[DD-r2SCAN] β-Si3N4, H–C complex (H_i–C_Si), net spin moment: 1 μB for charge -2, 0 μB for charge -3, metastable defect configuration for charge -3 (remark: it has rearranged away from the named sites; one charge is never the lowest (negative U); such values missed their lab check): vertical optical transition energy for electron ionization at q = -3 = 3.93 eV, vertical luminescence energy for valence-band hole capture, initial defect charge -3 = 3.02 eV